r2SCAN gives La2O2(SO4) (C2/c, no. 15) a 5d-projected electron count per La site in the occupied bands of 1.1, a barycentre of the filled part of the La 5d band referenced to the valence band edge E_v of -1.87 eV, a 4f-projected electron count per La site in the occupied bands of 0.2, a barycentre of the filled part of the La 4f band referenced to the valence band edge E_v of -0.91 eV, a 3p-projected electron count per S site in the occupied bands of 1.2 and a barycentre of the filled part of the S 3p band referenced to the valence band edge E_v of -6.68 eV.